First-principles data

formula & symmetry & case & functional & remark & result \\
\hline
a Si vacancy near the interface of nitrided SiO2 on the polar faces of 4H-SiC & - & 0.6 Å into the 4H-SiC from interface 1, the Si face, (0001), of 4H-SiC against nitrided SiO2, at a site bonded to 3 C + 1 N & HSE & one site in one model; this method missed its lab check & effective correlation energy U (charge -3) 0.53 eV \\
regular Zr-O bond near the Hf0.5Zr0.5O2(100) (orthorhombic)/SiO2 (amorphous) interface & - & 0.6 Å into the orthorhombic Hf0.5Zr0.5O2 from interface 1, total charge 0, reaction: Zr-O + H2O → Zr-OH + H-O & RPBE & one path at one site in one model; not checked against measurements & energy of the initial state relative to the neutral site alone and H2O in the gas 1.07 eV; energy of the final state relative to the neutral site alone and H2O in the gas 0.75 eV \\
amorphous In-Ga-Zn oxide (In:Ga:Zn = 3:2:1) & - & In atom (neighbours O at 2.03, 2.07, 2.14, 2.14 and 2.31 Å; nearest metal In at 3.02 Å; 2.53 Å from the defect) at an O vacancy with one H 3.1 Å away (charge 0; as H on metal; the missing O was bonded to 2 In and 2 Ga; the metals nearest to the vacant site are Zn at 2.2 Å, In at 2.2 Å, In at 2.3 Å, In at 2.5 Å and Ga at 3.6 Å) & r²SCAN & a learned potential made the glass; it may ionize in a larger cell; this form is never the stable one in HSE06 & net s spin on the atom (in its PAW sphere) 0.008 electrons; net p spin on the atom (in its PAW sphere) 0.001 electrons; net d spin on the atom (in its PAW sphere) 0.001 electrons \\
wurtzite AlN & P63mc & Fe_{Al} defect, charge 0, spin 5/2, about C3v symmetry, nucleus: N with 4 Al at 1.89 to 1.90 Å, 3.07 Å from the atom with the most spin & HSE & - & isotropic ¹⁴N hyperfine coupling a 0.08 MHz; axial ¹⁴N hyperfine coupling b (A∥ = a + 2b) 0.24 MHz; quadrupole coupling eQVzz/h of ¹⁴N 0.03 MHz; net spin on the atom (in its Voronoi cell) 0.008 electrons; net p spin on the atom (in its PAW sphere) 0.005 electrons \\
amorphous Ga-Zn-O with Ga:Zn = 2:1 & - & H atom (of a hydroxyl; nearest O at 0.971 and 2.19 Å; its O has Ga at 1.94 Å (which has 3 O), Zn at 2.10 Å (4 O), Zn at 2.12 Å (4 O)) at interstitial H (charge -1; as a hydroxyl; nearest metals Ga at 2.4 Å, Zn at 2.5 Å, Ga at 2.7 Å, Zn at 2.8 Å and Ga at 2.9 Å) & HSE06 on r²SCAN geometries & such values missed their lab check, which had only other elements; a learned potential made the glass; metals trap two of the electrons; includes a lasting rearrangement of the glass & quadrupole coupling C_Q of ²H 0.286 MHz; field-gradient asymmetry η 0.06 \\
cleavage of the W–O bond by aqueous HF2⁻ in the WO2(OH)-OWO2OH cluster model of WO3 & - & with 4 extra explicit water molecules and 1 M etchant, route where the new group first attaches to the metal & LC-ωPBE-D3(BJ)/SMD//B3LYP-D4 & this method missed its lab check; the metal has fewer neighbors than in many solids, so may react far more easily than its film; the metal may hold too few waters; ωB97M-V's barriers on metals are below measured ones; forms with a further bridge, which can be much lower, were left out & Gibbs energy barrier at 25 °C (largest rise from the reactants or any minimum reached first) 51.9 kJ/mol; log10 of the Eyring rate per bond in s⁻¹ (25 °C, 1 mol/L of etchant) 3.7 \\
aqueous etch step in which OH⁻ breaks the Si-O bond of the Ti-silicate cluster SiF3-OTi(OH)3 & - & with 3 extra explicit water molecules and 1 M etchant, via an associative route other than the lowest route identified & PBE0-D3(BJ)/SMD//B3LYP-D4 & this method missed its lab check; the metal has fewer neighbors than in many solids, so may react far more easily than its film; the metal may hold too few waters; forms with a further bridge, which can be much lower, were left out & Gibbs energy barrier at 25 °C (largest rise from the reactants or any minimum reached first) 63.9 kJ/mol \\
orthorhombic Ta2Bi2SrO9 & Cmc21 & Gd_{Sr} defect, using elemental reference phases for the atomic chemical potentials & rev-vdW-DF2 with HSE06 band edges & the guest's 4f shell is frozen; not checked against measurements & formation energy with Fermi level in mid gap -1.91 eV; most stable charge with Fermi level in mid gap 1 e \\
clean wurtzite ZnO(10-10) surface & - & reaction Si2Cl6 → SiCl3* + SiCl3* (dissociative adsorption; SiCl3 = trichlorosilyl), in-plane supercell area 1.34 nm² & r²SCAN+rVV10 & - & length of the new Si-O bond in the product 1.59 Å; length of the new Si-Zn bond in the product 2.39 Å \\
α-Al2O3 & - & (Mg_{Al}–Cu_{i}) defect complex, charge +1, spin 1/2, about C1 symmetry, nucleus: Cu with 6 O at 1.94 to 2.09 Å, 1 Mg at 2.20 Å and 1 Al at 2.26 Å, part of the defect and with the most spin & HSE & - & net spin on the atom (in its Voronoi cell) 0.704 electrons; net s spin on the atom (in its PAW sphere) 0.003 electrons; net p spin on the atom (in its PAW sphere) -0.005 electrons; net d spin on the atom (in its PAW sphere) 0.712 electrons \\
Ni2Si & Pnma & interstitial Pt & optB86b-vdW on r²SCAN geometries & not checked against measurements; it pushes an atom of Ni off its site & solution energy (against bulk Pt) 2.88 eV \\
m-ZrO2 & - & (Hf_{Zr}–N_{O}) defect complex, charge 0, spin 1/2, on the O site with 3 Zr at a mean 2.09 Å, about C1 symmetry, nucleus: O with 3 Zr at 2.04 to 2.17 Å, 2.79 Å from the atom with the most spin & HSE & this charge is never the stable one; the sign means little, as η is near 1 & quadrupole coupling eQVzz/h of ¹⁷O -0.80 MHz; field-gradient asymmetry η 0.92 \\
supported Re_6 cluster on bare β-phase Si3N4(0001) & - & non-reacted adsorption configuration & rev-vdW-DF2 & the same calculation in r2SCAN+rVV10 missed its lab check; the surface is metastable, as it has a lower form & energy of the heaped or upright form less the flat-lying form -1.20 eV \\
c-Si & - & (Au_{Si}–Ge_{Si}) defect complex, charge 0, spin 3/2, about C3v symmetry, nucleus: Si with 4 Si at 2.34 to 2.36 Å, 3.87 Å from the atom with the most spin, mean of 6 alike & HSE & the ground state is unsure; the isotropic part lacks core polarization & isotropic ²⁹Si hyperfine coupling a -3.73 MHz; axial ²⁹Si hyperfine coupling b (A∥ = a + 2b) -1.33 MHz \\
Rh(CH2CHCH2)3 adsorbed on Rh(111) precovered with 3.8 I per nm² & - & 1.57 nm² cell & RPBE//rev-vdW-DF2 & the same calculation in rev-vdW-DF2 missed its lab check on clean surfaces & adsorption energy (negative if bound) 0.71 eV \\
MoSi2 & I4/mmm & free-standing 1.17 nm thick (001) film, 9 atomic layers, both faces Si-terminated and cut 1.29 Å above the next Mo layer, with 9.7 N atoms/nm² adsorbed in an ordered layer on the top face & RPBE on rescaled r²SCAN geometries & - & density of states at the Fermi level (per atom of the conductor) 0.388 states/(eV atom) \\
bare GaN (10-10) substrate & - & surface N atom (bonded to 3 Ga, and to In of the adsorbate; level with the adsorbate-free surface's top heavy atom) beside intact adsorbed InMe3, at a coverage of 1.01/nm² & r²SCAN ΔSCF on r²SCAN+rVV10 geometries & its lab check passed, but had no case like this; at best metastable, as a reacted form is lower & core-level N 1s binding energy (from the vacuum level of the adsorbate-free surface, calibrated to one measured line) 401.60 eV; core-level N 1s binding-energy shift (relative to the substrate's own line) -0.19 eV; initial-state part of the N 1s shift (relative to the substrate's own line) -0.19 eV; final-state (screening) part of the N 1s shift (relative to the substrate's own line) 0.00 eV \\
the aqueous cleavage of the Ge-Si bond of GeH2(OH)-SiH3 (a cluster model of SiGe) by acid hydrolysis with H3O⁺ & - & 3 further explicit waters, etchant at 1 mol/L, direct path with no adduct & PBE0-D3(BJ)/SMD//B3LYP-D4 & this method missed its lab check; probably too high, as the hydronium must stay beside the bond; ωB97M-V's barriers for Ge and SiGe are far above those from measured etch rates & Gibbs energy barrier at 25 °C (largest rise from the reactants or any minimum reached first) 191.3 kJ/mol; log10 of the Eyring rate per bond in s⁻¹ (25 °C, 1 mol/L of etchant) -20.7 \\
saddle point for the gas-phase SiH(CH3)3 + SiH4 → SiH2(CH3)2 + SiH3CH3 ligand-exchange reaction & - & on the singlet surface & ωB97X-D3(BJ) & - & magnitude of the imaginary frequency 478 cm-1; Si-Si distance (additional bond between the two reactants) 2.61 Å; Si-Si Mayer bond order (additional bond between the two reactants) 0.32; total Hirshfeld charge on the first reactant's atoms 0.10 e \\
rocksalt MgO & - & Pt_{Mg} defect, charge -1, spin 1/2, about D4h symmetry, nucleus: Mg with 6 O at 2.09 to 2.13 Å, 2.95 Å from the atom with the most spin, mean of 4 alike & PBEsol on HSE06 geometries & the isotropic part lacks core polarization & isotropic ²⁵Mg hyperfine coupling a 0.66 MHz; axial ²⁵Mg hyperfine coupling b (A∥ = a + 2b) -0.13 MHz \\
α-cristobalite SiO2(101) slab bearing 4.9 single silanols (≡Si-OH) per square nanometer of surface & - & band of the symmetric C-H stretch of CH3 bonded to Si (3 modes per cell) at the reacting site before the step O-SiMe3* + Si2Cl6 → O-Si(SiCl3)Cl2* + SiMe3Cl (earlier: SiMe3(NMe2) binds at O-H and loses NMe2 as HNMe2; SiCl3 = trichlorosilyl), 1.6 nm² per periodic cell & r²SCAN+rVV10 & such values missed their lab check in r2SCAN+rVV10 & harmonic wavenumber (intensity-weighted mean) 3008 cm-1; anharmonic wavenumber (Morse estimate) 2882 cm-1; harmonic wavenumber with D in place of H 2162 cm-1 \\
4H-SiC & P63mc & Si on C's site next to interstitial F, 4H polytype, charge 0, spin 1/2, on the hexagonal site of C, about Cs symmetry, nucleus: C with 4 Si at 1.86 to 1.90 Å, 3.17 Å from the atom with the most spin & DD-PBE0 on HSE06 geometries & this charge is never the stable one & isotropic ¹³C hyperfine coupling a 19.1 MHz; axial ¹³C hyperfine coupling b (A∥ = a + 2b) 6.26 MHz; net spin on the atom (in its Voronoi cell) 0.060 electrons \\
a Ge dangling bond (backed by two Si and one Ge) near the interface of SiO2 on relaxed Si0.25Ge0.75(001) & - & 0.9 Å into the Si0.25Ge0.75 from interface 1, total charge 0, reaction: Ge-H → bare Ge + H on a nearby anion & r²SCAN & one path at one site in one model; the same calculation in HSE06 missed its lab check & forward barrier 2.08 eV; reverse barrier 0.15 eV; reaction energy (final less initial state) 1.94 eV \\
TaSi2 & P6222 & La_{Ta} defect, rich limits from the elemental reference phases or the onset of spontaneous vacancy formation, neglecting secondary compound phases & r²SCAN & not checked against measurements & solution energy (Ta-rich, La from bulk La) 4.45 eV; solution energy (Si-rich, La from bulk La) 3.08 eV \\
CaO in the rock-salt structure with Zn occupying 8 of the 16 Ca sites in the cell & - & one quasirandom arrangement, vanishing stress tensor, sp. gr. P1 & HSE06 on r²SCAN+rVV10 geometries & not checked against measurements & calculated band gap 3.8 eV \\
hydroxylated m-HfO2(-111) surface with 2.3 nm⁻² terminal and 2.3 nm⁻² bridging OH & - & reaction O-H* + GaMe3 → O-GaMe2* + CH4 (first ligand exchange), A_cell = 1.31 nm² & r²SCAN+rVV10 & not checked against measurements; includes a rearrangement of the surface; other bonds change too & adsorption energy before reaction (negative if bound) -1.36 eV \\
Hf(NMe2)4 adsorbed on bare zinc-blende ZnS(110) & - & intact molecule, surface coverage 0.82 nm^-2 & RPBE-D3//r²SCAN+rVV10 & the same calculation in r2SCAN+rVV10 missed its lab check & adsorption energy (negative if bound) -1.59 eV \\
ZrSi2 & Cmcm & Au_{Zr} defect, rich limits from the elemental reference phases or the onset of spontaneous vacancy formation, neglecting secondary compound phases & optB86b-vdW on r²SCAN geometries & not checked against measurements & solution energy (Zr-rich, Au from bulk Au) 3.96 eV; solution energy (Si-rich, Au from bulk Au) 1.95 eV \\
dissociation of Ru(CH3C(CH2)CH3)Cl3* into RuCl3* and CH3C(CH2)CH3* on Al/Ru-terminated RuAl(110) & - & - & harmonic transition-state theory on r²SCAN+rVV10//rev-vdW-DF2 & the same calculation in rev-vdW-DF2 missed its lab check on barriers; the barrier may be far too high, as the path may not begin at the reactant's lowest pose; the slab's lower magnetic state isn't used & log10 of the forward rate constant in s⁻¹ (200 °C) 8.5; log10 of the forward rate constant in s⁻¹ (300 °C) 9.4; log10 of the forward rate constant in s⁻¹ (400 °C) 10.1; log10 of the backward rate constant in s⁻¹ (300 °C, per site at unit coverages) 9.6 \\
gaseous Cr(CO)5(N2)⁻ & - & in loosely held pieces, anion of: pentacarbonyl(dinitrogen)chromium & ωB97M-V//ωB97X-D3(BJ) & - & ground-state spin multiplicity 2 \\
3R-MoS2 & R3m & Be_{Mo} defect, growth conditions chosen to minimise the dopant's formation energy, chemical potentials of -2.47 eV (Be) and -2.97 eV (Mo) referenced to the elements & r²SCAN+rVV10 with HSE06 band edges & not checked against measurements & formation energy with Fermi level at valence band top (charge +2) 4.82 eV; formation energy with Fermi level at valence band top (charge +1) 4.33 eV; formation energy with Fermi level at valence band top (charge 0) 4.32 eV \\
bare TiC(100) & - & ordered monolayer of the phosphonic acid C6H7O3P (R-PO(OH)2 → RPO3H* + ½ H2, R = phenyl), 3.57 molecules per nm², 1 per cell & BEEF-vdW on rev-vdW-DF2 geometries & this kind of calculation missed its lab check; such changes were mostly too negative & change in work function on coating -0.32 eV \\